Computed values

With HSE, we obtain for the SrIrIn₂(001) surface in No. 63 (8.0 Å slab) (remark: doubtful: it includes the strain energy of another functional's geometry) a surface energy of 0.9 J/m^2.
With v2-sregTM, we obtain for the neutral O interstitial (Oᵢ) in In₂Ga₂S₃Se in No. 160 (supercell of 32 atoms) a computed maximum gap around the Fermi energy of 1.195 eV and a computed occupied-unoccupied gap of 1.195 eV.
With HSE, we obtain for Hg substituting for Al (6-fold site) in Nb6Al7 in R-3m (1 in 28) a substitution energy E_sub of 0.5 eV.
Calculations on a neutral Ni vacancy (VNi) (site 2 of 3) in MgNi₂O₄ in No. 12 (supercell of 28 atoms) with r²SCAN (remark: doubtful: the cell isn't fully relaxed) yield a DOS near E_F (about ±0.4 eV) of 0.173 states/eV per atom, a spin polarization ratio near the Fermi energy of 32.00 %, a total magnetic moment per cell of 4 μ_B and a largest atomic spin magnetic moment of 1.632 μ_B.
Calculations on a Cu dopant on a Zn site (CuZn) (site 3 of 3) in Zn₃Mo₂O₉ in No. 11 (1-in-6 replacement) with r²SCAN yield a total magnetic moment per cell of 1 μ_B and a largest atomic spin magnetic moment of 0.698 μ_B.
Calculations on ZnAl₃ in No. 12 with WC yield a DOS near E_F (about ±0.2 eV) of 0.366 states/eV per atom and an average v_F of 11.05 10⁵ m/s.
With DFT-LDA, we obtain for an Ag dopant on an Al site (AgAl) in RuAl₂ in No. 139 (1-in-18 replacement) (remark: doubtful: it includes the strain energy of another functional's geometry) a substitution energy E_sub of 1.8 eV.
Calculations on CoPTe in No. 31 with r²SCAN yield a lattice parameter a of 3.649 Å, a unit-cell parameter b of 4.802 Å and a c lattice constant of 5.838 Å.